Task: estimate the HSE06 hybrid DFT result for an O atom (bonded to 3 Al at 1.80 to 1.88 Å; 2.7 Å from the defect's centre; 1.4 Å into the amorphous Al2O3 from the interface) at an O vacancy with added 2 F (charge 0; 0.9 Å into the amorphous Al2O3 from the interface) in a stack of a-Al2O3/β-Ga2O3(-201) (remark: one small model of the interface; the glass has partly ordered).
Answer: oxygen partial atomic charge (IAO scheme, ground state) -0.90 e

Task: estimate the HSE06 hybrid DFT result for an O atom (bonded to 4 Hf at 2.13 to 2.25 Å; 3.0 Å from the defect's centre; 2.7 Å into the monoclinic HfO2 from the interface) at an O vacancy (charge 0; 3.5 Å into the monoclinic HfO2 from the interface) in a stack of HfO2 (monoclinic, (001) orientation) on SiO2 (amorphous) (remark: one small model of the interface).
Answer: oxygen partial atomic charge (IAO scheme, ground state) -0.79 e

Q: What does HSE06 hybrid DFT give for an O atom (bonded to 1 Ga at 1.84 Å, 1 Zn at 1.99 Å and 1 In at 2.15 Å; 2.0 Å from the defect's centre; 1.9 Å into the amorphous InGaZn4O7 from the interface) at a Zn vacancy with added H (charge -1; 1.4 Å into the amorphous InGaZn4O7 from the interface) in a stack of amorphous HfO2 on an amorphous InGaZn4O7 substrate (remark: one small model of the interface; includes a wider rearrangement of the stack; the passivant doesn't stay bonded at the defect)?
A: The oxygen partial atomic charge (IAO scheme, ground state) is -0.94 e.

Task: estimate the HSE06 hybrid DFT result for an O atom (bonded to 3 Zr at 2.06 to 2.13 Å; 2.6 Å from the defect's centre; 2.1 Å into the amorphous ZrO2 from the interface) at interstitial H (charge -1; 0.4 Å into the amorphous SiO2 from the interface) in a stack of amorphous ZrO2 on amorphous SiO2 (remark: one small model of the interface; includes a wider rearrangement of the stack).
Answer: oxygen partial atomic charge (IAO scheme, ground state) -0.78 e

Task: estimate the HSE06 hybrid DFT result for an O atom (bonded to 1 Al at 1.76 Å and 2 In at 2.00 to 2.15 Å; 4.5 Å from the defect's centre; 2.0 Å into the amorphous InGaZnO4 from the interface) at an O vacancy with added 2 Cl (charge +2; 1.2 Å into the amorphous InGaZnO4 from the interface) in a stack of amorphous Al2O3 on amorphous InGaZnO4 (remark: one small model of the interface; includes a wider rearrangement of the stack).
Answer: oxygen partial atomic charge (IAO scheme, ground state) -0.86 e

Task: estimate the HSE06 on HSE06+D3(BJ) geometries result for an O atom (bonded to 2 Al at 1.68 to 1.72 Å with an angle of 116°; 0.0 Å from the defect's centre; 1.5 Å into the amorphous Al2O3 from the interface) at an O dangling bond (backed by two Al) (charge -1; 1.5 Å into the amorphous Al2O3 from the interface) in a stack of amorphous Al2O3 on monolayer WSe2 (remark: one small model of the interface).
Answer: oxygen partial atomic charge (IAO scheme, ground state) -0.96 e

Q: What does HSE06 hybrid DFT give for an O atom (bonded to 2 Hf at 1.97 to 2.04 Å and 1 Zn at 2.08 Å; 2.5 Å from the defect's centre; 1.6 Å into the amorphous HfO2 from the interface) at interstitial O (charge -2; 0.7 Å into the amorphous HfO2 from the interface) in a stack of amorphous HfO2 on amorphous In3GaZn2O8 (remark: one small model of the interface; includes a wider rearrangement of the stack)?
A: The oxygen partial atomic charge (IAO scheme, ground state) is -0.85 e.